When monoclinic (P21/c) ZrO2 with La on 6.25% of the cation sites and compensating vacancies on 1.56% of the O sites (clamped to the polar phase's (001) plane at 0% biaxial strain, in its own lowest orientation, one quasi-random Zr30La2O63 cell) is calculated with r2SCAN+rVV10, the mean atomic charge of La from Bader analysis is 2.13 e, the mean atomic charge of Zr from Bader analysis is 2.68 e and the mean atomic charge of O from Bader analysis is -1.34 e.
When monoclinic (P21/c) HfO2 with La on 12.5% of the cation sites and Mo on 6.25% of the cation sites (stress-free, one quasi-random Hf26La4Mo2O64 cell) is calculated with r2SCAN+rVV10 (remark: the monoclinic phase is strongly distorted), the mean atomic charge of La from Bader analysis is 2.16 e, the mean atomic charge of Hf from Bader analysis is 2.72 e, the mean atomic charge of Mo from Bader analysis is 2.89 e and the mean atomic charge of O from Bader analysis is -1.33 e.
When orthorhombic antipolar HfO<sub>2</sub> (space group No. 61, Pbca) containing lanthanum on 12.5% and tantalum on 12.5% of its cation sites (0 GPa, Hf<sub>24</sub>La<sub>4</sub>Ta<sub>4</sub>O<sub>64</sub> quasirandom supercell, single configuration) is calculated with r2SCAN+rVV10, the mean atomic charge of La from Bader analysis is 2.14 e, the mean atomic charge of Hf from Bader analysis is 2.73 e, the mean atomic charge of Ta from Bader analysis is 3.02 e and the mean atomic charge of O from Bader analysis is -1.34 e.
When tetragonal (P42/nmc) HfO2 with La on 12.5% of the cation sites and compensating vacancies on 3.12% of the O sites (clamped to the polar phase's (001) plane at -2% biaxial strain, in its own lowest orientation, one quasi-random Hf28La4O62 cell) is calculated with r2SCAN+rVV10 (remark: the tetragonal cell is distorted, and is tetragonal only on average), the mean atomic charge of La from Bader analysis is 2.14 e, the mean atomic charge of Hf from Bader analysis is 2.72 e and the mean atomic charge of O from Bader analysis is -1.37 e.